Calculated properties

Ge on Ga's site next to Sc on Ga's site in wurtzite GaN (P63mc) (charge +1) was studied in r²SCAN (remark: such values missed their lab check, which had only other elements), where its initial-state Ga 2p core-level binding-energy shift relative to the perfect crystal, averaged over 4 atoms 2.8 Å from the defect center equals 0.49 eV, its initial-state shift in Ga 2p core-electron binding energy (ΔCEBE) from its perfect-crystal value, for a single atom 3.6 Å from the defect center equals 0.30 eV, its initial-state ΔEB(Ga 2p), defective minus perfect crystal, for a single atom 4.2 Å from the defect centre (lower signed value of 2 site types there) equals 0.27 eV, its initial-state Ga 2p core-level binding energy shift relative to the pristine crystal, averaged over 3 atoms at 4.2 Å from the defect center (higher value of 2 inequivalent site types at that distance) equals 0.47 eV and its initial-state shift in Ga 2p core-electron binding energy (ΔCEBE) from its perfect-crystal value, for a single atom 4.8 Å from the defect center equals 0.43 eV.

Within r²SCAN, the As(Ga)–Be(Ga) center in zincblende GaAs (F-43m, #216) (charge +1) (remark: such values missed their lab check, which had only other elements; one k-point can split like atoms by about 0.3 eV) is found to have an initial-state Ga 2p core-level binding-energy shift relative to the perfect crystal, averaged over 2 atoms 3.4 Å from the defect center of 0.27 eV, an initial-state Ga 2p core-level binding-energy shift relative to the perfect crystal, averaged over 2 atoms 4.4 Å from the defect center of 0.11 eV, an initial-state Ga 2p core-level binding-energy shift relative to the perfect crystal, averaged over 2 atoms 5.2 Å from the defect center of 0.05 eV, an initial-state Ga 2p core-level binding-energy shift relative to the perfect crystal, averaged over 2 atoms 5.3 Å from the defect center of 0.36 eV, an initial-state shift in Ga 2p core-electron binding energy (ΔCEBE) from its perfect-crystal value, for a single atom 5.9 Å from the defect center of 0.10 eV and an initial-state shift in Ga 2p core-electron binding energy (ΔCEBE) from its perfect-crystal value, for a single atom 6.1 Å from the defect center of 0.38 eV.

The Be(Ga)–S(As) center in CuAu-I ordered In₀.₅Ga₀.₅As (In and Ga in alternate (001) planes (the real alloy is mostly random), charge 0) was studied in r²SCAN (remark: such values missed their lab check, which had only other elements; one k-point can split like atoms by about 0.3 eV), where its initial-state shift in Ga 2p core-electron binding energy (ΔCEBE) from its perfect-crystal value, for a single atom 3.2 Å from the defect center equals 0.45 eV, its initial-state In 3d core-level binding-energy shift relative to the perfect crystal, averaged over 2 atoms 3.2 Å from the defect center equals 0.45 eV, its initial-state In 3d core-level binding-energy shift relative to the perfect crystal, averaged over 4 atoms 4.3 Å from the defect center equals -0.07 eV and its initial-state Ga 2p core-level binding-energy shift relative to the perfect crystal, averaged over 2 atoms 4.3 Å from the defect center equals -0.05 eV.

N on O's site next to S on O's site in beta-Ga2O3 (C2/m) (charge +1, on the O site with 3 Ga at 1.84 to 1.94 Å) was studied in r²SCAN (remark: such values missed their lab check, which had only other elements), where its initial-state Ga 2p core-level binding-energy shift relative to the perfect crystal, averaged over 2 atoms 2.3 Å from the defect center equals 0.53 eV, its initial-state shift in Ga 2p core-electron binding energy (ΔCEBE) from its perfect-crystal value, for a single atom 2.5 Å from the defect center equals 0.53 eV, its initial-state Ga 2p core-level binding-energy shift relative to the perfect crystal, averaged over 2 atoms 2.6 Å from the defect center equals 0.85 eV and its initial-state shift in Ga 2p core-electron binding energy (ΔCEBE) from its perfect-crystal value, for a single atom 2.7 Å from the defect center equals 0.74 eV.